Relaxed structures from a DFT study of the aqueous cleavage of the Si-N bond of SiCl(OH)2-NHSiH3 (a cluster model of nitride with leftover Cl) by H2PO4⁻; 3 further explicit waters

They can include metastable forms and fragments. Learned potentials proposed many of the starting structures.

The reactants' complex (1 Cl, 14 H, 1 N, 9 O, 1 P and 2 Si atoms, charge -1, singlet), relaxed in B3LYP-D4 in a continuum of water:
28
pbc="F F F"
O -2.263 0.167 0.388
Si -1.737 1.098 -0.831
O -0.678 2.25 -0.425
Cl -3.4 2.13 -1.557
N -1.131 0.053 -2.062
Si -1.602 -1.621 -2.297
O 3.933 0.819 -1.066
P 2.568 0.426 -0.613
O 2.722 -0.86 0.317
O 1.732 1.47 0.107
O 1.744 -0.07 -1.902
O 0.569 -2.021 1.28
O -0.822 -0.073 2.598
O 1.213 1.65 2.72
H -1.75 0.118 1.243
H 0.274 1.964 -0.242
H -0.954 0.537 -2.948
H -3.074 -1.794 -2.368
H -1.091 -2.441 -1.174
H -0.988 -2.072 -3.567
H 1.866 -1.26 0.669
H -0.093 0.597 2.734
H 0.02 -1.381 1.795
H -0.006 -2.325 0.56
H 0.757 -0.04 -1.824
H -1.259 -0.193 3.454
H 1.499 1.573 1.77
H 1.952 1.299 3.239

The products' complex (1 Cl, 14 H, 1 N, 9 O, 1 P and 2 Si atoms, charge -1, singlet), relaxed in B3LYP-D4 in a continuum of water:
28
pbc="F F F"
O -0.337 -1.02 -1.816
Si -1.61 -0.347 -1.098
O -2.334 0.657 -2.133
Cl -2.938 -1.844 -0.516
N 1.321 -2.383 -0.201
Si 0.507 -3.262 1.076
O 0.271 1.473 2.002
P -0.619 1.792 0.837
O 0.209 2.338 -0.408
O -1.218 0.382 0.316
O -1.764 2.736 1.057
O 2.455 1.064 -0.929
O -3.555 2.698 -0.957
O 2.398 -0.105 1.528
H 0.297 -1.567 -1.229
H -2.845 1.435 -1.756
H 1.894 -2.963 -0.818
H -0.334 -2.298 1.82
H 1.439 -3.918 2.031
H -0.338 -4.304 0.446
H 1.621 0.462 1.784
H 3.202 1.675 -1.02
H 2.591 0.612 -0.057
H 3.107 0.126 2.147
H -3.476 3.518 -1.469
H -2.929 2.807 -0.19
H 1.911 -1.627 0.166
H 1.074 1.861 -0.61

An intermediate (1 Cl, 14 H, 1 N, 9 O, 1 P and 2 Si atoms, charge -1, singlet), relaxed in B3LYP-D4 in a continuum of water:
28
pbc="F F F"
O -2.588 0.919 -1.425
Si -0.968 1.267 -1.694
O -0.164 0.268 -2.756
Cl -1.683 2.528 -3.629
N -0.244 2.692 -1.07
Si 0.446 2.901 0.502
O -0.495 0.358 -0.245
P -1.05 -0.844 0.561
O -2.596 -0.552 0.771
O -0.487 -0.743 2.017
O -0.783 -2.16 -0.088
O 0.846 -4.049 0.997
O 2.698 -0.484 -0.074
O 1.839 -1.795 2.222
H -3.205 1.287 -2.074
H 0.314 -0.447 -2.307
H -0.274 3.518 -1.663
H -0.496 2.616 1.611
H 0.856 4.327 0.596
H 1.665 2.079 0.732
H -2.926 0 0.011
H 0.45 -1.159 2.146
H 0.19 -3.427 0.592
H 0.324 -4.634 1.566
H 2.073 -0.833 -0.73
H 2.378 0.419 0.093
H 1.617 -2.698 1.889
H 2.265 -1.353 1.448

An intermediate (1 Cl, 14 H, 1 N, 9 O, 1 P and 2 Si atoms, charge -1, singlet), relaxed in B3LYP-D4 in a continuum of water:
28
pbc="F F F"
O -1.161 -0.48 -2.095
Si -0.603 -1.134 -0.685
O -0.871 -2.685 -0.212
Cl 1.358 -1.892 -1.877
N -2.204 -0.58 0.208
Si -2.588 -1.344 1.807
O 1.341 1.453 1.86
P 0.478 1.35 0.638
O 1.201 1.959 -0.643
O 0.361 -0.22 0.295
O -0.904 1.941 0.691
O 3.379 0.544 -1.133
O -2.099 2.301 -1.817
O 3.804 0.353 1.574
H -0.565 -0.562 -2.856
H -0.204 -3.339 -0.466
H -2.094 0.444 0.348
H -3.238 -2.639 1.544
H -3.512 -0.419 2.499
H -1.323 -1.475 2.551
H 2.927 0.782 1.754
H 3.653 0.416 -0.19
H 2.908 -0.28 -1.37
H 4.467 0.975 1.909
H -1.884 1.398 -2.117
H -1.693 2.323 -0.922
H -3.004 -0.685 -0.429
H 2.068 1.495 -0.868
